Calculated properties

cubic gold(111)/hexagonal lithium arsenide (0001) stack by r2SCAN+rVV10 (remark: this method failed a lab check: work of separation) => work of separation 1.11 J/m²
cubic chromium nitride (100)/cubic magnesium silicide (110) stack by r2SCAN+rVV10 => work of separation 1.18 J/m², shortest distance across 1.85 Å, interface dipole 0.141 eV
corundum-structured gallium oxide (01−12)–gold(111) interface by r2SCAN+rVV10 (remark: this method failed a lab check: a work of adhesion's change between two substrates) => work of separation 1.11 J/m², work of adhesion (at most twice the metal's surface energy) 1.11 J/m², contact angle 95.3 degrees
orthorhombic dysprosium chloride (001)/orthorhombic magnesium dititanate (023) stack by r2SCAN+rVV10 => work of separation 0.455 J/m², shortest distance across 2.36 Å, interface dipole 1.16 eV
rhombohedral molybdenum disulfide (0001)/orthorhombic CaPtO₃(010) stack by r2SCAN+rVV10 => work of separation 0.710 J/m², shortest distance across 2.82 Å, interface dipole 2.83 eV
niobium carbide (001)–tin(100) interface by r2SCAN+rVV10 => work of separation 1.10 J/m², work of adhesion (at most twice the metal's surface energy) 1.10 J/m², contact angle 31.0 degrees, spacing 2.66 Å
cubic yttrium antimonide (100)/tetragonal zinc aluminum telluride (100) stack by r2SCAN+rVV10 (remark: this method failed a lab check: work of separation) => work of separation 0.279 J/m²
tetragonal indium(101)/cubic LaMg₂(110) stack, lattice match 2 by r2SCAN+rVV10 => work of separation 2.02 J/m², shortest distance across 2.93 Å, contact potential 0.842 eV
orthorhombic Y₃Ge₄(001)/tungsten(110) (Im-3m) stack, lattice match 2 by r2SCAN+rVV10 => work of separation 3.41 J/m², shortest distance across 2.51 Å, contact potential -0.598 eV
cubic tantalum carbide (100)/cubic molybdenum(100) stack by r2SCAN+rVV10 => work of separation 5.76 J/m², shortest distance across 2.08 Å, contact potential -0.250 eV
Pm-3m PbTiO3(100) on Pbam PbZrO3(100) by r2SCAN+rVV10 => work of separation 1.03 J/m², shortest distance across 1.95 Å, interface dipole 0.652 eV
tetragonal InGaSb₂(100) [zincblende (110)]/cubic thallium bromide (110) stack by r2SCAN+rVV10 => work of separation 0.314 J/m², shortest distance across 2.85 Å, interface dipole 0.457 eV